First-principles data

When Ca diffusion in bulk Rh is calculated with DFT-r2SCAN (remark: this method missed its lab check), the E(substitutional Ca) − E(most stable Ca state there) is 0.00 eV and the relative energy of the substitutional Ca–vacancy pair on Rh sites, referenced to the most stable Ca state there is 1.36 eV.